First-principles data

[r²SCAN] low-density amorphous structure of InGaZnO4 at 4.75 grams per cubic centimetre, O atom (neighbours Zn at 1.82 Å (which has 3 O), Ga at 1.84 Å (4 O), Zn at 1.94 Å (4 O); 2.92 Å from the defect) at an O vacancy holding one H (charge -1; as H on metal; the missing O was bonded to 1 Ga and 2 Zn; nearest metals Ga at 1.8 Å, Zn at 2.3 Å, Zn at 2.7 Å, In at 3.1 Å and Ga at 3.8 Å) (remark: such values missed their lab check; a learned potential made the glass; metals trap two of the electrons, and in HSE06 such forms are almost never as stable as charge +1): quadrupole coupling C_Q of ¹⁷O = 4.51 MHz, field-gradient asymmetry η = 0.48